DFT results

intermetallic Fe5GaAl2 in I4/mmm | r²SCAN | electronic DOS at the Fermi energy: 0.70 per eV per atom
Nb3SI7 in P21/c | r2SCAN+rVV10 | distance between the nearest niobium and sulfur atoms: 2.41 Å | distance between the nearest niobium and iodine atoms: 2.82 Å